Simulation summary

- monoclinic Ba2BiV2O11P [P21/c]: r²SCAN shifted to the HSE06 gap refractive index at 589 nm (along b) 1.97, refractive index at 589 nm (along c) 2.03, refractive index at 589 nm (perpendicular to the bc plane) 2.07
- orthorhombic AlZnMg14O16 [Pmmm]: r²SCAN field gradient Vzz (Zn) 7.40 ×10²¹ V/m², field gradient's asymmetry (Zn) 0.72, quadrupole coupling size (Zn) 21.8 MHz, highest NQR line (Zn) 6.05 MHz, field gradient Vzz (Al) -4.58 ×10²¹ V/m², field gradient's asymmetry (Al) 0.52
- monoclinic H4O5S [P21/c]: r²SCAN+rVV10 mean Bader basin volume (H) 1.3 Å³, mean Bader basin volume (S) 3.5 Å³, mean Bader basin volume (O) 16.5 Å³
- trigonal Gd2CI2 [P-3m1]: r²SCAN+rVV10 energy above hull 52 meV/atom, cohesive energy 4.97 eV/atom, density 6.96 g/cm³, formation energy with spin-orbit coupling -1.118 eV/atom
- hexagonal Mn4YB [P6/mmm]: r²SCAN states at the Fermi level per eV per atom of its element (Y 4d) 0.60, states at the Fermi level per eV per atom of its element (Mn 3d) 0.90, states at the Fermi level per eV per atom of its element (B 2p) 0.19
- Cu6Au5Sb [Immm]: r²SCAN electrons per atom (filled shells, Sb 5p) 3.8, band centre from the Fermi level (filled shells, Sb 5p) -4.46 eV
- orthorhombic La2GeO4Se [Pbcm]: r²SCAN volume 16.9 Å³/atom
- CuPSe4 [C2/c]: r²SCAN+rVV10 bulk modulus 17 GPa